The (010) surface of Cs2Li3Br5 [C2/m] (4.3 Å film) was studied in DFT-HSE06, where its calculated minimum direct energy gap equals 5.669 eV. Within DFT-r2SCAN, the (10-10) face of Co2Ni2Cu [No. 164] (8.5 Å thick) is found to have a mean density of states in a window of roughly ±0.2 eV centred on EF of 0.844 states/eV per atom, a spin polarisation in the vicinity of the Fermi level of -64.27 % and a highest spin moment of any atom of 2.068 Bohr magnetons. Within DFT-PBEsol, a neutral native manganese interstitial (Mn(i)) in AgMnTiS4 [No. 74] (cell size N_atoms = 28) is found to have a largest displacement of a host atom of 0.379 Å. Within DFT-r2SCAN, a neutral tungsten vacancy defect (Va(W)) (site 1 of 2) in W2MoVSe8 [No. 25] (relative to the pure elements, supercell of 24 atoms) (remark: doubtful: it includes the strain energy of another functional's geometry) is found to have an E_f of 4.93 eV.